First-principles data

r²SCAN + T-matrix and Boltzmann transport predicts that B_O in rock-salt MgO (defect charge +3, off-center B resembling an interstitial next to a vacancy, scattering by free carriers excluded, 1e20 defects per cm³) (remark: this method missed its lab check on dopants that give free carriers; the defect's scattering is probably a little low) has a κ_lat(200 K) of 48.8 W/m-K, a κ_lat(400 K) of 27.4 W/m-K and a κ_lat(600 K) of 19.0 W/m-K.
r²SCAN + T-matrix and Boltzmann transport gives Mg_Al in wurtzite AlN (q = -1, defect density 1×10²⁰ cm⁻³, without phonon-carrier scattering, orientational average) (remark: this method missed its lab check on dopants that give free carriers; the defect's scattering is probably a little low) a κ_lat(200 K) of 511 W/m-K, a κ_lat(400 K) of 191 W/m-K and a κ_lat(600 K) of 118 W/m-K.
PBEsol (partly with r²SCAN force constants) + T-matrix and Boltzmann transport predicts that As_Ga in beta-Ga2O3 in C2/m (1 × 10²⁰ charge-neutral defects per cm³ on octahedral gallium sites, mean over crystal directions) (remark: the same calculation in r2SCAN missed its lab check) has a κ_lat(200 K) of 24.5 W/m-K, a κ_lat(400 K) of 11.4 W/m-K and a κ_lat(600 K) of 7.49 W/m-K.
HSE06 (partly with r²SCAN force constants) + T-matrix and Boltzmann transport gives Y_Si in 4H-SiC (4H structure, k site of the Si sublattice, defect charge -1, 1e20 defects per cm³, phonon-carrier scattering excluded, isotropic average) (remark: the same calculation in r2SCAN missed its lab check on dopants that give free carriers; the defect's scattering is probably a little low; from a small supercell, whose images affect the defect strongly) a κ_lat(200 K) of 240 W/m-K, a κ_lat(400 K) of 127 W/m-K and a κ_lat(600 K) of 90.3 W/m-K.
HSE06 (partly with r²SCAN force constants) + T-matrix and Boltzmann transport predicts that O_Si in c-Si (1×10²⁰ cm⁻³ neutral defects, oxygen relaxed off-site into a vacancy–interstitial-like configuration) (remark: the same calculation in r2SCAN missed its lab check; from a small supercell, whose images affect the defect strongly) has a κ_lat(200 K) of 70.8 W/m-K, a κ_lat(400 K) of 43.8 W/m-K and a κ_lat(600 K) of 33.4 W/m-K.
PBEsol (partly with r²SCAN force constants) + T-matrix and Boltzmann transport gives Li_In in zinc-blende InP (q = -2, n_def = 1 × 10²⁰ cm⁻³, no scattering by free carriers) (remark: the same calculation in r2SCAN missed its lab check on dopants that give free carriers; the defect's scattering is probably a little low; the change in the bonds probably reaches beyond the atoms calculated) a κ_lat(200 K) of 25.9 W/m-K, a κ_lat(400 K) of 15.0 W/m-K and a κ_lat(600 K) of 10.5 W/m-K.
r²SCAN + T-matrix and Boltzmann transport predicts that Hf_C in cubic diamond (C) (electrically neutral, 1x10^20 defects/cc) (remark: this method missed its lab check) has a κ_lat(200 K) of 366 W/m-K, a κ_lat(400 K) of 335 W/m-K and a κ_lat(600 K) of 323 W/m-K.
HSE06 (partly with r²SCAN force constants) + T-matrix and Boltzmann transport predicts that N_O in ZnInGaO4 in R3m (1×10^20 uncharged defects per cm³, each with 1 unpaired electron, at O positions with 3 Ga and 1 Zn in the first shell, ordered lattice, mean over all directions) (remark: the same calculation in r2SCAN missed its lab check; leaves out scattering by the defect's spin or reorientation; the real, disordered material conducts heat much less well) has a κ_lat(200 K) of 43.7 W/m-K, a κ_lat(400 K) of 17.5 W/m-K and a κ_lat(600 K) of 10.9 W/m-K.
PBEsol (partly with r²SCAN force constants) + T-matrix and Boltzmann transport gives Fe_Al in sapphire (Al2O3) (1 × 10^20 defects per cm^3, each with charge +2 and 3 unpaired electrons, no scattering by free carriers, mean over crystal directions) (remark: the same calculation in r2SCAN missed its lab check on dopants that give free carriers; the defect's scattering is probably a little low; leaves out scattering by the defect's spin or reorientation) a κ_lat(200 K) of 54.4 W/m-K, a κ_lat(400 K) of 22.4 W/m-K and a κ_lat(600 K) of 14.8 W/m-K.
PBEsol (partly with r²SCAN force constants) + T-matrix and Boltzmann transport predicts that interstitial Ni in cubic BAs in F-43m (neutral, 1e20 defects/cm³) (remark: the same calculation in r2SCAN missed its lab check) has a κ_lat(200 K) of 244 W/m-K, a κ_lat(400 K) of 183 W/m-K and a κ_lat(600 K) of 144 W/m-K.
r²SCAN + T-matrix and Boltzmann transport predicts that As on P's site in zinc-blende AlP in F-43m (neutral, 1e20 defects/cm³) (remark: this method missed its lab check) has a κ_lat(200 K) of 91.3 W/m-K, a κ_lat(400 K) of 48.4 W/m-K and a κ_lat(600 K) of 33.0 W/m-K.
r²SCAN + T-matrix and Boltzmann transport predicts that arsenic-site bromine in GaAs (gallium arsenide) ([defect] = 1×10²⁰ cm⁻³, q = +2, ignoring scattering from mobile carriers) (remark: this method missed its lab check on dopants that give free carriers; the defect's scattering is probably a little low) has a κ_lat(200 K) of 33.7 W/m-K, a κ_lat(400 K) of 19.5 W/m-K and a κ_lat(600 K) of 13.7 W/m-K.
r²SCAN + T-matrix and Boltzmann transport predicts that a vacant Zn lattice site in wurtzite ZnO in P6_3mc (q = -2, defect density 1×10²⁰ cm⁻³, without phonon-carrier scattering, orientational average) (remark: this method missed its lab check on dopants that give free carriers; the defect's scattering is probably a little low; a lower structure may have been missed; this charge state may not be the stable one; rough, as an atom is too loosely held to be harmonic) has a κ_lat(200 K) of 30.2 W/m-K, a κ_lat(400 K) of 18.1 W/m-K and a κ_lat(600 K) of 12.9 W/m-K.
r²SCAN + T-matrix and Boltzmann transport predicts that Sb_B in c-BN (charge state +1, 1 unpaired electron, free-carrier scattering neglected, defect concentration 1 × 10²⁰ cm⁻³) (remark: this method missed its lab check on dopants that give free carriers; the defect's scattering is probably a little low; leaves out scattering by the defect's spin or reorientation) has a κ_lat(200 K) of 331 W/m-K, a κ_lat(400 K) of 246 W/m-K and a κ_lat(600 K) of 220 W/m-K.